Calculated properties

| Crystal | Symmetry | System | Method | Remark | Result |
|---|---|---|---|---|---|
| In-Ga-Zn oxide (amorphous, 1:4:1 metal atomic ratio) | - | O atom (bonded to 4 Ga at 1.89 to 2.20 Å), pristine structure from quench run 7 | DFT (r2SCAN) | such values missed their lab check; a learned potential made the glass | ¹⁷O NMR quadrupolar coupling parameter C_Q -3.40 MHz; quadrupolar asymmetry parameter ηQ 0.80 |
| gaseous SiCl2(SMe) | - | name: dichloro(methanethiolato)silicon | binary-encounter-Bethe (BEB) theory on G0W0 levels//ωB97X-D3(BJ) | not checked against measurements | total EI cross section (70 eV) 17.0 Å²; total EI cross section (100 eV) 16.0 Å²; total EI cross section (200 eV) 12.1 Å²; total EI cross section (500 eV) 6.84 Å²; total EI cross section (1000 eV) 4.08 Å² |
| reaction Ni(tmeda)* → Ni* + tmeda* on Ni/Si-terminated NiSi(010) (axes b < a < c) | - | tmeda: tetramethylethylenediamine | harmonic transition-state theory on r2SCAN+rVV10//rev-vdW-DF2 | the same calculation in rev-vdW-DF2 missed its lab check on barriers | base-10 logarithm of the forward reaction rate constant in s⁻¹ at 200 °C 5.6; base-10 logarithm of the forward reaction rate constant in s⁻¹ at 300 °C 6.9; base-10 logarithm of the forward reaction rate constant in s⁻¹ at 400 °C 7.9; log₁₀(k_−1/s⁻¹), reverse step, per site with θ = 1 for each reacting adsorbate, T = 300 °C 9.7 |
| GaEt3 adsorbed on bare rutile TiO2(110) | - | adsorbed without dissociation, 0.87/nm² | rev-vdW-DF2//r2SCAN+rVV10 | not checked against measurements; depends on the slab's thickness; at best metastable, as a reacted form is lower in r2SCAN+rVV10 | adsorption energy E_ads (negative = exothermic) -1.03 eV |
| amorphous form of Ga2O3 | - | O atom (bonded to 3 Ga at 1.85 to 1.95 Å), pristine structure from quench run 5 | DFT (r2SCAN) | such values missed their lab check; a learned potential made the glass | ¹⁷O NMR quadrupolar coupling parameter C_Q 4.89 MHz; quadrupolar asymmetry parameter ηQ 0.80 |
| amorphous In-Zn-O with In:Zn = 2:1 | - | O atom (bonded to 3 In and 1 Zn; 3.17 Å from the defect) at an O vacancy holding two H (charge 0; as two H on metals; the missing O was bonded to 4 In; nearest metals In at 2.1 Å, In at 2.3 Å, In at 2.4 Å, In at 2.8 Å and Zn at 3.7 Å) | DFT (r2SCAN) | not checked against measurements; a learned potential made the glass; with the core hole its sign may differ | O 1s XPS binding energy shift (initial-state approximation) referenced to the mean of all O sites in the defect-free film -0.38 eV; O 1s BE shift (initial state only, same atom, defective minus pristine) 0.00 eV |
| monoclinic HfO2 | P21/c | C on O's site next to La on Hf's site, charge -2, spin 1/2, on the O site with 4 Hf at a mean 2.20 Å, about C1 symmetry, nucleus: C with 3 Hf at 2.15 to 2.20 Å and 1 La at 2.37 Å, part of the defect and with the most spin | hybrid DFT (HSE06) | - | carbon-13 contact hyperfine coupling 35.7 MHz; axial component b of the carbon-13 hyperfine tensor (A∥ = a + 2b) 59.5 MHz; N↑ − N↓ in the atom's Voronoi cell 0.711 electrons; s contribution to the site's PAW-sphere spin magnetisation 0.017 electrons; p contribution to the site's PAW-sphere spin magnetisation 0.344 electrons |
| HfF4(-111) facet | - | reaction Hf* + 4 F* + CH4(g) → Hf vacancy + HfF3(CH3)(g) + HF(g) at a top Hf atom (originally bonded to 6 F), 1.78 nm² slab cell | r2SCAN+rVV10 | this method missed its lab check on which materials etch | ΔE_rxn per atom removed (overall reaction) 5.24 eV |
| one Ta adatom at the triangular-microfaceted B step of the Re(0001) surface | - | - | transition-state theory on PBEsol with r2SCAN+rVV10's prefactor | the same calculation in r2SCAN+rVV10 missed its lab check on barriers | ledge-diffusion hop rate per path along the step bottom at 25 °C 3.7e+06 s⁻¹; ledge-diffusion hop rate per path along the step bottom at 100 °C 5.2e+07 s⁻¹; ledge-diffusion hop rate per path along the step bottom at 250 °C 1.1e+09 s⁻¹; ledge-diffusion hop rate per path along the step bottom at 400 °C 5.6e+09 s⁻¹ |
| an Al vacancy near the interface of SiO2 on the polar faces of Al0.25Ga0.75N | - | 5.9 Å into the Al0.25Ga0.75N from interface 1, the metal face, (0001), of Al0.25Ga0.75N against SiO2, at a site bonded to 4 N | hybrid DFT (HSE06) | one site in one model; the defect moves or rebonds away from this site; not converged with the cell's size; an unsure charge correction; a broken-symmetry spin state; this method missed its lab check; includes rebonding | mass-weighted displacement ΔQ between charge states +3 and 0 12.5 amu^½ Å |
| amorphous Al2O3 with 7.2 F per nm² | - | etch step HBr(g) → Br (on 1 Al) + H (on 1 O), with the surface's O-Al and O-Al parted (HBr splitting its H-Br bond, starting over Al and O), 1.11 nm² cell | transition-state theory on HSE06-D3(BJ)//r2SCAN+rVV10 | not checked against measurements; a lower path may exist; a surface atom is also pulled from its site; one patch of a glass that a learned potential made; the surface is metastable, as it has a lower form | log₁₀[r(1 Torr, 600 °C)/s⁻¹] for reaction from the gas phase (r per free site) 4.3; log10 of the rate constant in s⁻¹ for passage from the adsorbed state through the TS at 25 °C 6.4; log10 of the rate constant in s⁻¹ for passage from the adsorbed state through the TS at 250 °C 9.3; log10 of the rate constant in s⁻¹ for passage from the adsorbed state through the TS at 600 °C 10.8 |
| acidic Ge–N hydrolysis of GeF3-NHGe(OH)3 (oxidized Ge nitride surface cluster) with H3O⁺(aq) | - | 3 extra explicit H2O, [etchant] = 1 M, associative pathway | ωB97M-V/SMD//B3LYP-D4 | this method missed its lab check; the change with temperature is unreliable; probably too high, as the hydronium must stay beside the bond | Gibbs free energy of activation ΔG‡ at 80 °C for the greatest climb from the reactants or any previously reached minimum (whether or not on the path) 55.3 kJ mol⁻¹; log10 of the Eyring rate constant per bond (s⁻¹) at 80 °C and 1 M etchant 4.7; Gibbs free energy of activation ΔG‡ at 160 °C for the greatest climb from the reactants or any previously reached minimum (whether or not on the path) 62.1 kJ mol⁻¹; log10 of the Eyring rate constant per bond (s⁻¹) at 160 °C and 1 M etchant 5.5 |
| amorphous Ga-Zn-O with Ga:Zn = 1:2 | - | interstitial H (charge 0; as H on metal; nearest metals Zn at 1.6 Å, Zn at 1.7 Å, Ga at 2.6 Å, Zn at 2.7 Å and Zn at 2.9 Å) | hybrid DFT (HSE06) | not checked against measurements; a learned potential made the glass; the structure isn't a minimum in HSE06 | E(q) − ½[E(q−1) + E(q+1)], positive when this form is never stable, hydride only at -1 2.81 eV |
| gaseous Ir(N2) | - | name: (dinitrogen)iridium | binary-encounter-Bethe (BEB) theory on G0W0 levels//ωB97X-D3(BJ) | not checked against measurements | electron collisional ionisation rate coefficient in a Maxwellian plasma with kT_e = 2 eV 9.4e-16 m³/s; electron collisional ionisation rate coefficient in a Maxwellian plasma with kT_e = 3 eV 5.3e-15 m³/s; electron collisional ionisation rate coefficient in a Maxwellian plasma with kT_e = 5 eV 2.5e-14 m³/s; electron collisional ionisation rate coefficient in a Maxwellian plasma with kT_e = 10 eV 9.9e-14 m³/s |
| Al(N(CH3)2)Cl2 adsorbed on Al-terminated Ni2Al3(10-11) | - | - | optB88-vdW//rev-vdW-DF2 | the same calculation in rev-vdW-DF2 missed its lab check on binding energies | free energy of adsorption with harmonic vibrational contributions at 200 °C and 10 Pa -1.56 eV; free energy of adsorption with harmonic vibrational contributions at 300 °C and 10 Pa -1.27 eV; free energy of adsorption with harmonic vibrational contributions at 400 °C and 10 Pa -0.99 eV |
| Si(100)(2×1) with two Cl atoms per dimer (one on each Si) | - | etch step (*Si)2(*SiCl)SiCl + ClF(g) → (*Si)2SiClF + *SiCl2 (ClF breaking the Si-Si dimer bond), A_cell = 1.18 nm² | r2SCAN+rVV10 | - | ΔZPE‡ (relative to the adsorbed state) -0.01 eV; zero-point energy correction to the TS energy with respect to the isolated reactants 0.01 eV; ZPE correction to the reactant adsorption energy 0.02 eV |
| amorphous SiO2 with a surface OH concentration of 4.1 per nm² | - | reaction O-H* + O-Cu(dmap)* → (O)2Cu* + Hdmap (later ligand exchange; following O-H* + Cu(dmap)2 → O-Cu(dmap)* + Hdmap; the grafted Cu is bonded to one O of the surface; dmap = 1-dimethylamino-2-propoxo), in-plane supercell area 1.45 nm² | RPBE//r2SCAN+rVV10 | not checked against measurements; one patch of a glass that a learned potential made | ΔE_rxn (separated products, best site found) 1.30 eV |
| one Mn adatom at the triangular-microfaceted B step of the Hf(0001) surface | - | - | transition-state theory on RPBE with PBEsol's prefactor | the same calculation in r2SCAN+rVV10 missed its lab check on barriers; functionals disagree on its spin | ledge-diffusion hop rate per path along the step bottom at 25 °C 1.4e+10 s⁻¹; ledge-diffusion hop rate per path along the step bottom at 100 °C 4.1e+10 s⁻¹; ledge-diffusion hop rate per path along the step bottom at 250 °C 1.4e+11 s⁻¹ |
| N vacancy near the pseudomorphic Al0.5Ga0.5N/GaN(0001) interface | - | 6.1 Å into the GaN from interface 2, the N face, (000-1), of GaN against Al0.5Ga0.5N, at a site bonded to 4 Ga, Fermi level at the VBM of GaN, against N2 molecules | hybrid DFT (HSE06) | one site in one model; not checked against measurements | formation energy of the defect with charge q = +3 0.13 eV; formation energy of the defect with charge q = +2 0.65 eV; formation energy of the defect with charge q = +1 1.07 eV; formation energy of the defect with charge q = 0 4.17 eV; formation energy of the defect with charge q = -1 7.33 eV |
| low-density a-InGaZnO4 model with ρ = 5.24 g·cm⁻³ | - | O atom (bonded to 2 Ga and 2 Zn; 3.84 Å from the defect) at an O vacancy with one H 2.6 Å away (charge -1; as H on metal; the missing O was bonded to 2 In and 2 Zn; the metals nearest to the vacant site are In at 1.6 Å, In at 2.0 Å, Zn at 2.2 Å, Zn at 2.3 Å and Ga at 3.4 Å) | DFT (r2SCAN) | not checked against measurements; a learned potential made the glass; metals trap two of the electrons, and in HSE06 such forms are almost never as stable as charge +1; without the cell's charged background, about 0.2 eV higher per unit of positive charge; with the core hole its sign may differ | O 1s XPS binding energy shift (initial-state approximation) referenced to the mean of all O sites in the defect-free film 0.31 eV; O 1s BE shift (initial state only, same atom, defective minus pristine) -0.39 eV |
| w-AlN | - | Cr substituting for Al, spin-polarized, total moment 2 μB at charge state +1 and 3 μB at charge state 0 | DFT (r2SCAN) | - | mass-weighted displacement ΔQ between charge states +1 and 0 1.03 amu^½ Å; largest single-atom relaxation between charge states +1 and 0 0.14 Å |
| W | #223 | Si_i migration | DFT (r2SCAN) | this method missed its lab check | energy of the highest transition state relative to the substitutional impurity 5.38 eV |
| In-Ga-Zn oxide (amorphous, 5:1:6 metal atomic ratio) | - | Zn atom (neighbours O at 1.92, 2.02 and 2.04 Å; H at 1.63 Å; nearest metal Zn at 2.91 Å; 1.63 Å from the defect) at interstitial H (charge -1; as H on metal; nearest metals Zn at 1.6 Å, Zn at 1.9 Å, In at 2.0 Å, Zn at 2.2 Å and In at 3.4 Å) | DFT (r2SCAN) | such values missed their lab check; a learned potential made the glass; usually not the lowest form at this charge; the sign means little, as η is near 1 | ⁶⁷Zn quadrupole coupling constant (C_Q) 25.9 MHz; quadrupolar asymmetry parameter ηQ 0.94 |
| first transition state in the aqueous cleavage of the Si-O bond of Si(OH)2F-OH by two HF | - | 3 further explicit waters, etchant at 1 mol/L, its parts already together, associative path; at this point: Si-F forms and 4 H transfers | B3LYP-D4/C-PCM | - | interatomic distance r(Si-O) for the bond to the departing group 1.646 Å; imaginary-mode frequency νi (magnitude) 229 cm⁻¹; Si···F distance for the bond being formed 2.181 Å; attack angle relative to the bond to the leaving group 82 degrees |